DFT results

Calculations on a pair made of Sc incorporated on the Hf sublattice and a missing O atom in monoclinic hafnia [P2₁/c, #14] (O site, CN = 3 (Hf), d_avg = 2.08 Å, M = 0 μB (q = +1), 1 μB (q = 0), metastable at q = 0) with HISS (remark: from an extrapolated curve; such barriers missed their lab check, and real ones can be far lower) yield a classical electron capture barrier at charge +1 from the configuration coordinate diagram of 0.05 eV.
Calculations on Ni incorporated on the Ti sublattice in anatase (titania) (net spin moment: 1 μB for charge -1, 2 μB for charge -2) with HSE06 (remark: a lower electronic state was found; the host also self-traps holes; from an extrapolated curve; such barriers missed their lab check, and real ones can be far lower) yield a classical hole capture barrier at charge -2 from the configuration coordinate diagram of 0.02 eV.
Calculations on Te incorporated on the O sublattice in corundum (aluminum oxide) (net spin moment: 0 μB for charge +6, 1 μB for charge +5) with HISS (remark: it has rearranged away from the named sites; the same atoms are lower as another defect; an unsure charge correction; such barriers missed their lab check, and real ones can be far lower) yield a classical hole capture barrier at charge +5 from the configuration coordinate diagram of 0.02 eV and a Marcus barrier for valence-band hole capture by the +5 charge state of 0.00 eV.
With DD-r2SCAN, we obtain for Al incorporated on the C sublattice in 4H-silicon carbide (k configuration on the C sublattice, M(q = +5) = 0 μ_B, M(q = +4) = 1 μ_B) (remark: it has rearranged away from the named sites; an unsure charge correction; such barriers missed their lab check, and real ones can be far lower) a classical hole capture barrier at charge +4 from the configuration coordinate diagram of 0.06 eV and a Marcus barrier for valence-band hole capture by the +4 charge state of 0.06 eV.
Calculations on N on O's site in HfZrO4 [Pc] (on the O site with 2 Hf + 2 Zr neighbours at a mean 2.19 Å, and after taking an electron on the O site with 2 Hf + 2 Zr neighbours at a mean 2.19 Å, net spin 0 μB at charge +5 and 1 μB at charge +4, in a metastable form at charge +4) with r²SCAN (remark: it has rearranged away from the named sites; one charge is never the lowest (negative U); an unsure charge correction; the carrier changes its orbital on the way; one vibration describes it poorly; a lower structure may be missing; from an extrapolated curve; such barriers missed their lab check, and real ones can be far lower) yield a classical electron capture barrier at charge +5 from the configuration coordinate diagram of 0.01 eV.